Crystal  Space group  Theory  Remark  Formation energy referenced to the I4/mcm phases of SrTiO3 and BaTiO3 [meV/atom]
BST50  Fm-3m  PET-OMat-S (machine-learned potential)  doubtful: the cell and its end members may not have kept one structure  7.624